According to LAK on r2SCAN geometries, an O atom (bonded to 3 In and 1 Ga at 1.92 to 2.42 Å) in amorphous InGaZnO4 generated with a cooling rate of 3 K/ps (sample 7, generated by quenching, no defect introduced) (remark: such values missed their lab check; a learned potential made the glass) has a ¹⁷O NMR quadrupolar coupling parameter C_Q of -2.75 MHz.